Q: What does r²SCAN+rVV10 give for the band of the symmetric Si-C stretch of CH3 bonded to Si (one mode per cell) at the reacting site after the step N-H* + SiMe3(NMe2) → N-SiMe3* + HNMe2 on amorphous Si3N4 with 4.3 NH2 and 4.3 NH per nm² (1.2 nm² cell) (remark: not checked against measurements; one small patch, and a learned potential made the glass; the product may have lower forms; less sure, as it couples to atoms that were held)?
A: The IR band intensity per simulation cell (electric field along the surface normal) is 1.5 km/mol.

Task: estimate the HSE06 hybrid DFT result for hydrogen in an interstitial position paired with lanthanum replacing zirconium (H_i–La_Zr) in baddeleyite (zirconium oxide) (charge -1, spin 1/2, about C1 symmetry, nucleus: Zr with 7 O at 2.06 to 2.28 Å, 3.58 Å from the atom with the most spin) (remark: hardly checked against measurements for such a metal; this charge is never the stable one; the orbital term is left out, and may be large; the isotropic part lacks core polarization).
Answer: anisotropic component (A∥ − A_iso)/2 of the ⁹¹Zr hyperfine tensor 0.66 MHz

Task: estimate the GGA-PBEsol result for the band of the Si-N stretch of N bonded to three Al and Si (mixed with the symmetric Al-N stretch of N bonded to three Al and Si; skeletal bend at Al bonded to four N; one mode per cell) at the reacting site after the step SiMe3(NMe2) → SiMe3* + NMe2* on bare AlN(10-10) surface (cell area 0.9 nm²) (remark: not checked against measurements; the product may have lower forms).
Answer: IR band intensity per simulation cell (electric field along the surface normal) 43 km/mol

Q: What does ωB97M-V//ωB97X-D3(BJ) give for WOF4(g) + (CH3)3CNH2(g) → WO((CH3)3CNH)F3(g) + HF(g) (remark: this method missed its lab check on transition metals' reaction enthalpies)?
A: The ΔH of reaction at 298 K is 26.4 kJ mol⁻¹, the free enthalpy of reaction Δ_rG at 100 °C and 1 bar is 36.9 kJ mol⁻¹, the free enthalpy of reaction Δ_rG at 200 °C and 1 bar is 40.3 kJ mol⁻¹, the free enthalpy of reaction Δ_rG at 300 °C and 1 bar is 43.5 kJ mol⁻¹ and the free enthalpy of reaction Δ_rG at 400 °C and 1 bar is 46.6 kJ mol⁻¹.

Q: What does r²SCAN molecular dynamics give for the recoil ejection of AlF from the surface of clean Al(110) surface after addition of 13.3 F/nm² (collective kick of the AlF unit (shared ligands in) along the surface normal, outward, 1 Al–Al, 5 Al–F and 1 F–Al bonds to the surface, Al at −2.37 Å relative to the highest atom, 0.90 nm² cell, 0 K, one 12.36 eV trajectory)?
A: The restoring force on the AlF group at t = 103 fs is 0.28 eV/Å and the restoring force on the AlF group at t = 129.15 fs is 0.25 eV/Å.

Q: What does r²SCAN-D4/SMD//B3LYP-D4 give for the cleavage of the Ga–O bond by HF in water for the GaF2(H2O)-OGa(OH)2(H2O) cluster model of Ga2O3 (3 extra explicit H2O, [etchant] = 1 M, incoming ligand coordinates to the metal first) (remark: this method missed its lab check; includes the metal's uptake of water; the metal may hold too few waters; forms with a further bridge, which can be much lower, were left out)?
A: The reactant-complex free energy at 25 °C, referenced to the free reactants is -42.6 kJ mol⁻¹, the Gibbs free energy of the first transition state (Ga-F bond formation and H transfer) relative to the separated reactants at 25 °C is -19.5 kJ mol⁻¹, the relative free energy of the pre-cleavage intermediate carrying a new non-aqua ligand on the metal (25 °C, sum of isolated reactants set to zero) is -58.1 kJ mol⁻¹ and the ΔG of the product complex vs. separated reactants (25 °C) is -37.8 kJ mol⁻¹.

Task: estimate the HSE06 on r²SCAN+rVV10 geometries result for a bilayer of H-WSeTe (Se-W-Te from the bottom) in AbA BcB stacking (atomic planes listed from the bottom, A/B/C for anions and a/b/c for cations) (remark: not checked against measurements).
Answer: VB edge position at K relative to E_vac on the upper side -4.273 eV, VBM weight on layer 1 from the bottom 100 %, VBM weight on layer 2 from the bottom 0.00 %, K-valley conduction band edge E_c relative to the vacuum level on the upper side -3.109 eV, fraction of the CBM state localized on layer 1 from the bottom 0.00 % and fraction of the CBM state localized on layer 2 from the bottom 100 %

Task: estimate the DD-PBE0 on HSE06 geometries result for Pd on Hf's site in monoclinic HfO2 in P21/c (charge +1, spin 1/2, about C1 symmetry, nucleus: Pd with 6 O at 1.94 to 2.11 Å, part of the defect, 2.01 Å from the atom with the most spin) (remark: transition-metal guests' couplings missed their lab check; the orbital term is left out, and may be large).
Answer: axial term (A∥ − a)/2 of the hyperfine interaction with the palladium-105 nucleus 4.05 MHz

Task: estimate the ωB97M-V//ωB97X-D3(BJ) result for the encounter complex for gas-phase conversion of GeH2Cl2 and AlH3 into GeH3Cl and AlH2Cl by ligand exchange (spin singlet) (remark: not checked against measurements).
Answer: enthalpy relative to the separated reactants at 298 K -41.5 kJ mol⁻¹

Task: estimate the GGA-PBEsol result for the band of the Si-O stretch of OH bonded to Si (mixed with the motion of the slab's own bonds; bend of OH bonded to Si; 7 modes per cell) at the reacting site before the step Hf-O-H* + HfCl4 → Hf-O-HfCl3* + HCl (earlier: HfCl4 binds at O-H and loses Cl as HCl, then H2O replaces the grafted group's Cl with OH, releasing HCl (three times)) on low-cristobalite SiO2(101) (single-silanol coverage: 4.9 nm⁻²) (cell area 1.6 nm²) (remark: not checked against measurements).
Answer: IR band intensity per simulation cell (electric field along the surface normal) 360 km/mol

Q: What does HSE06-D3(BJ)//r²SCAN+rVV10 give for the etch step *Ga + *NH2 + HCl(g) + H2O(g) → *Ga-Cl + H2O(g) + NH3(g) (HCl turning NH2 into NH3, with H2O as the proton's relay) on GaN(0001) with NH2 (θ = 0.75) and NH3 (θ = 0.25) coadsorbed on separate surface Ga atoms (1.05 nm² surface cell) (remark: not checked against measurements; the polar slab has an unscreened field)?
A: The E_ads of both molecules together before reaction (negative if bound) is -0.86 eV, the reaction energy from the separated reactants to the separated products is -1.39 eV, the final-state energy before desorption, relative to the separated reactants is -1.85 eV and the desorption energy of the two gaseous products together is 0.46 eV.

Task: estimate the r²SCAN+rVV10 result for a bilayer of WSSe (Se-W-S from the bottom) on WSSe (S-W-Se from the bottom) sliding from AbA BcB to AbA CaC stacking (under a vertical pressure of 1 GPa, sites lettered from the bottom, anions in capitals) (remark: not checked against measurements).
Answer: Frenkel-Kontorova shear soliton energy 1.054 eV/nm, tensile domain-wall energy per unit length in the FK model 1.673 eV/nm and width of a tensile stacking boundary according to the Frenkel-Kontorova model 6.29 nm

Q: What does HSE06 hybrid DFT give for gold replacing zinc (Au_Zn) in ZnO (zinc(II) oxide) (spin state with total moment 1 μB for defect charge +2 and 0 μB for defect charge +1)?
A: The (2+/+) CTL above the VBM is 0.09 eV and the (2+/+) CTL below the CBM is 2.45 eV.

Task: estimate the RPBE//rev-vdW-DF2 result for SiH2I2/NbSi2(10-12) (Si termination, N(CH3)2 precoverage 3.9 nm⁻²) (surface cell area 1.53 nm²) (remark: the same calculation in rev-vdW-DF2 missed its lab check on clean surfaces; an adsorbed state may be short-lived; it may split as it lands; an adsorbate has partly split; it binds differently on the clean surface).
Answer: ΔE_ads relative to the clean surface (positive = weaker adsorption) 0.77 eV

Q: What does harmonic transition-state theory on rev-vdW-DF2 give for CH2CNH* dissociating to CH2CN* + H* on Al/Cu-terminated η2-CuAl(001) (b < c < a) (remark: this method missed its lab check on barriers)?
A: The decadic logarithm of the forward rate coefficient in s⁻¹ at 200 °C is -1.0, the decadic logarithm of the forward rate coefficient in s⁻¹ at 300 °C is 1.5, the decadic logarithm of the forward rate coefficient in s⁻¹ at 400 °C is 3.3, the log10 of the site-normalized backward rate constant in s⁻¹ at unit coverages, 300 °C is 2.7 and the log10 of the reaction probability per gas-surface collision at 300 °C is 0.0.

Q: What does LAK on r²SCAN geometries give for an O atom (bonded to 1 In and 3 Zn at 1.94 to 2.24 Å) in amorphous indium-zinc oxide (1:2 In:Zn) (pristine, quenched model 5) (remark: such values missed their lab check; a learned potential made the glass)?
A: The oxygen-17 quadrupolar coupling C_Q is -1.38 MHz.

Task: estimate the r2SCAN meta-GGA result for indium replacing nitrogen (In_N) in MoN (molybdenum mononitride) in Pnma, #62 (remark: not checked against measurements; the perfect host can distort, which makes this less sure).
Answer: In impurity formation energy, referenced to bulk In and N2 9.59 eV

Task: estimate the dielectric-dependent r²SCAN hybrid on r²SCAN geometries result for Ti_Ga at the Ga core of the Lomer edge dislocation in GaAs (gallium(III) arsenide) in F-43m, #216 (Burgers vector 1/2⟨110⟩, line along ⟨110⟩, glide plane (001), core structure: 5/7 ring, one defect per 16.0 Å of line) (remark: the same calculation in r2SCAN missed its lab check in Si; may be much too strong, as the cell's other dislocations add to the shear; the crystal between the cell's cores is strongly sheared).
Answer: defect–dislocation interaction energy at defect charge q = 0, with attraction counted as positive 0.53 eV

Q: What does transition-state theory on RPBE with r²SCAN+rVV10's prefactor give for a single Hf atom adsorbed on W(110) (remark: the same calculation in r2SCAN+rVV10 missed its lab check on barriers)?
A: The adatom hop rate per path along the easy diffusion direction at 25 °C is 5800 s⁻¹, the adatom hop rate per path along the easy diffusion direction at 100 °C is 280000 s⁻¹, the adatom hop rate per path along the easy diffusion direction at 250 °C is 2.3e+07 s⁻¹ and the adatom hop rate per path along the easy diffusion direction at 400 °C is 2.6e+08 s⁻¹.

Q: What does transition-state theory on HSE06//r²SCAN+rVV10 with r²SCAN+rVV10's prefactor give for Pd/α-Al2O3(0001) (single adatom, clean surface) (remark: the same calculation in r2SCAN+rVV10 missed its lab check on barriers)?
A: The adatom hop rate per path along the easy diffusion direction at 25 °C is 3.8e+06 s⁻¹, the adatom hop rate per path along the easy diffusion direction at 100 °C is 5.8e+07 s⁻¹, the adatom hop rate per path along the easy diffusion direction at 250 °C is 1.3e+09 s⁻¹ and the adatom hop rate per path along the easy diffusion direction at 400 °C is 7e+09 s⁻¹.

Q: What does r2SCAN meta-GGA give for a Ga atom (bonded to 4 O; 3.74 Å from the defect) at an O vacancy holding one H (charge +1; as H on metal; the missing O was bonded to 2 In and 1 Zn; nearest metals In at 2.1 Å, Zn at 2.5 Å, Zn at 2.6 Å, In at 2.7 Å and Zn at 3.2 Å) in amorphous indium gallium zinc oxide with an atomic ratio of In:Ga:Zn = 2:1:2 (remark: not checked against measurements; a learned potential made the glass; without the cell's charged background, about 0.2 eV higher per unit of positive charge; with the core hole its sign may differ)?
A: The initial-state contribution to the Ga 1s binding energy shift from the average over Ga atoms in the defect-free film is -0.14 eV and the initial-state Ga 1s core-level binding energy shift relative to the same atom in the defect-free structure is -0.02 eV.

Task: estimate the r²SCAN+rVV10 result for the reaction Sb (adatom) + As (top layer) → Sb (top layer) + As (adatom) (incorporation of an adatom) on clean (110)-oriented InAs surface (1.57 nm² surface cell).
Answer: Bader charge of the Sb adatom -0.04 e and Bader charge of the Sb atom in the top layer -0.37 e

Task: estimate the r²SCAN+rVV10 result for a Si dangling bond (backed by three Si, a centre of the Pb family) near the interface of SiO2 on Si(001) (0.9 Å into the Si from interface 1, total charge 0, reaction: Si-F + H2O → Si-OH + HF) (remark: one path at one site in one model; the reactants have a lower arrangement; not checked against measurements).
Answer: energy of the reaction's starting structure, taking the isolated uncharged passivated site plus H2O in vacuum as zero -0.02 eV

Task: estimate the LAK on r²SCAN geometries result for an In atom (bonded to 5 O; to 6 O without the defect; 3.74 Å from the defect) at interstitial H (charge -1; as H on metal; nearest metals Ga at 1.6 Å, Ga at 2.3 Å, Ga at 2.4 Å, Ga at 2.8 Å and Ga at 3.0 Å) in amorphous indium-gallium oxide (1:5 In:Ga) (remark: such values missed their lab check, which had only other elements; a learned potential made the glass; usually not the lowest form at this charge).
Answer: indium-115 quadrupolar coupling C_Q 341 MHz

Q: What does RPBE give for diffusion of the pair of substitutional S and a vacancy on Sc sites in bulk Al3Sc (remark: the same calculation in r2SCAN missed its lab check; a path might leave an antisite behind)?
A: The migration barrier E_m is 2.70 eV.

Q: What does RPBE//rev-vdW-DF2 give for the reaction Al(iPr-amd)(C2H5)* → Al(iPr-amd)* + C2H5* on Al-terminated Ni2Al3(10-11) (iPr-amd: N,N'-diisopropylacetamidinate) (remark: the barrier may be far too high, as the top wasn't joined to the reactant; no saddle, as the path falls straight to the products)?
A: The top of the proposed energy profile, referenced to the adsorbed reactant is 0.25 eV.

Task: estimate the RPBE on rescaled PBEsol geometries result for a freestanding 2.94-nm-thick (100)-oriented thin film of Ni (nickel) in Fm-3m, #225 (at 300 K, for charge transport in the [011] direction in a slab of 17 atomic planes) (remark: not checked against measurements).
Answer: ballistic conductance per unit width for a Fermi level shift of -0.2 eV 55.8 G₀/nm, ballistic conductance per unit width for a Fermi level shift of -0.1 eV 57.7 G₀/nm, ballistic conductance per unit width for a Fermi level shift of +0.1 eV 60.3 G₀/nm and ballistic conductance per unit width for a Fermi level shift of +0.2 eV 52.7 G₀/nm

Task: estimate the harmonic transition-state theory on RPBE//rev-vdW-DF2 result for reaction of adsorbed Ru(acac)2 with adsorbed O to Ru(acac)* + CH3C(O)2CHC(CH3)O* on Ru(10-11) (acac: acetylacetonate) (remark: close to its periodic image, so may depend on the cell's size; the path may rise further; a much lower path may exist; only an estimate, as no saddle converged).
Answer: log10 of the site-normalized backward rate constant in s⁻¹ at unit coverages, 300 °C -5.2

Q: What does BEEF-vdW on rev-vdW-DF2 geometries give for an ordered monolayer of the phosphonic acid C2H7O3P (R-PO(OH)2 → RPO3H* + ½ H2, R = ethyl) on bare Ta(110) (5.21 molecules per nm², 2 per cell) (remark: not checked against measurements)?
A: The per-molecule reaction energy ΔE_r (from the uncoated surface and gaseous reactant, ΔE_r < 0 favorable) is -2.44 eV and the work function of the bare surface is 5.00 eV.

Task: estimate the r²SCAN+rVV10 result for a free-standing (211) film of 5 cation layers cut from antipolar orthorhombic (Pbca) Hf0.5Zr0.5O2 (indexed on a 10.0 × 5.2 × 5.1 Å cell, Hf and Zr in alternate planes, in-plane lattice relaxed, with areas as cut, bare) (remark: not checked against measurements).
Answer: ε_min (in-plane principal, vs. bulk, tensile > 0) -1.33 %, larger principal in-plane strain with respect to bulk, tensile positive -1.17 % and strain energy relieved by in-plane lattice relaxation 13.4 meV per cation

Q: What does DD-RSH-CAM give for niobium replacing indium (Nb_In) in InAl3P4 in P-43m, #215 (ordered alloy) (remark: less sure for a partly filled d or f shell; a charge may not be stable)?
A: The (0/−) CTL above the VBM is 2.48 eV and the (0/−) CTL below the CBM is 0.07 eV.

Task: estimate the r²SCAN-D4//ωB97X-D3(BJ) result for the gas-phase reaction CoCp(CO)2 + SiF(OSiH3)3 → CoF(CO)2 + Si(OSiH3)3(cyclo[CHCHCHCHCH]) (second reactant: a molecular model of a fluoride; surface modeled: silica) (remark: not checked against measurements; another of the model's groups binds in the highest saddle, which may lie too low).
Answer: relative enthalpy ΔH of the singlet TS in step 2 of 2 at 298 K (separated reactants as zero) 195.0 kJ mol⁻¹